With r²SCAN+U+rVV10 shifted to the HSE06 gap, we obtain for Fr2MoOCl5 [I4mm] a n_∞ of 1.86, an ion-clamped dielectric constant of 3.45, a real refractive index (589 nm) of 1.91, a birefringence in the long-wavelength limit of 0.027, an optical anisotropy Δn (589 nm) of 0.030 and an Abbe number of 18.
Calculations on Na3Sm2BiS6 [C2/m] with r2SCAN yield a mean atoms-in-molecules (AIM) charge on Na of 0.87 e, a mean atoms-in-molecules (AIM) charge on Sm of 1.95 e, a mean atoms-in-molecules (AIM) charge on Bi of 1.39 e and a mean atoms-in-molecules (AIM) charge on S of -1.32 e.